Computed values

Crystal, System, Method, Remark, Result
amorphous In-Ga-O with In:Ga = 1:5, "O atom (bonded to 3 Ga; 3.13 Å from the defect) at interstitial H (charge -1; as H on metal; nearest metals Ga at 1.6 Å, Ga at 1.9 Å, Ga at 2.6 Å, Ga at 2.9 Å and Ga at 3.0 Å)", LAK on r2SCAN geometries, such values missed their lab check; a learned potential made the glass; usually not the lowest form at this charge, quadrupole coupling C_Q of ¹⁷O 6.13 MHz
amorphous oxide with a metal composition of In:Ga:Zn = 3:1:1, "O atom (bonded to 2 In and 2 Zn; 3.18 Å from the defect) at interstitial H (charge -1; as a hydroxyl; nearest metals Zn at 2.5 Å, Ga at 2.7 Å, In at 2.7 Å, Zn at 2.7 Å and In at 2.9 Å)", HSE06 on r2SCAN geometries, "such values missed their lab check; a learned potential made the glass; it may ionize in a larger cell; metals trap two of the electrons, and in HSE06 such forms are almost never as stable as charge +1; the sign means little, as η is near 1", quadrupole coupling C_Q of ¹⁷O 1.43 MHz
amorphous In-Ga-Zn oxide (In:Ga:Zn = 1:4:1), "O atom (bonded to 2 In, 1 Ga and 1 Zn; 3.28 Å from the defect) at interstitial H (charge -1; as H on metal; nearest metals In at 1.7 Å, Ga at 2.6 Å, In at 2.7 Å, Ga at 2.8 Å and Zn at 2.8 Å)", HSE06 on r2SCAN geometries, such values missed their lab check; a learned potential made the glass; usually not the lowest form at this charge, quadrupole coupling C_Q of ¹⁷O 2.27 MHz
amorphous Ga-Zn oxide (Ga:Zn = 2:1), "O atom (bonded to 3 Ga; 3.93 Å from the defect) at an O vacancy (charge +2; the missing O was bonded to 2 Ga and 1 Zn; nearest metals Zn at 1.9 Å, Ga at 1.9 Å, Ga at 3.0 Å, Zn at 3.3 Å and Ga at 3.5 Å)", r2SCAN, such values missed their lab check; a learned potential made the glass, quadrupole coupling C_Q of ¹⁷O 5.06 MHz; field-gradient asymmetry η 0.57